Simulation summary

RuWTi2 in P4/mmm, neutral W monovacancy, supercell of 32 atoms | vdW-DF2 | near-Fermi-level density of states (DOS, window half-width ≈ 0.4 eV): 0.935 states/eV per atom
LaSc2NO2 in P-3m1, neutral La vacancy, 54-atom cell | PBEsol | near-Fermi-level density of states (DOS, window half-width ≈ 0.4 eV): 0.265 states/eV per atom